Simulation summary

We ran r²SCAN + Kubo-Greenwood on PBEsol geometries on silver atoms randomly occupying copper lattice sites in Cu (Fm-3m) (c = 25.0/100 per lattice site, no phonons, direction-averaged) and found that its residual resistivity ρ_0 is 1.4 μΩ cm and its residual resistivity per unit defect concentration is 0.056 μΩ cm per % of sites.